Calculated properties

When the initial uptake of bis(ethylcyclopentadienyl)ruthenium after the inhibitor pyridine (100 Pa; a full layer wherever it stays) on uncovered Cu(111) compared with a SiOCH surrogate, methylated amorphous SiO2 carrying 2.8 Si-bound CH3 and 1.4 OH per nm² (precursor pressure of 10 Pa) is calculated with transition-state theory on rev-vdW-DF2//r2SCAN+rVV10 (no better than guessing on published processes) (remark: this method missed its lab check on sticking probabilities; first steps on ideal surfaces, not a film's selectivity; one patch of a glass that a learned potential made; the limits are for a further step that takes 1 s or no time; the slab may have a lower form; this approach missed its lab check on selectivity; uptake on Cu(111) is rough; uptake on SiOCH may be too high), the minimum log10 ratio of the uptake rate on Cu(111) to that on SiOCH at 150 °C is 12.1, the minimum log10 ratio of the uptake rate on Cu(111) to that on SiOCH at 250 °C is 11.2, the minimum log10 ratio of the uptake rate on Cu(111) to that on SiOCH at 350 °C is 8.9, the upper limit of the log10 uptake-rate ratio Cu(111)/SiOCH at 150 °C is 17.2, the upper limit of the log10 uptake-rate ratio Cu(111)/SiOCH at 250 °C is 13.0 and the upper limit of the log10 uptake-rate ratio Cu(111)/SiOCH at 350 °C is 10.4.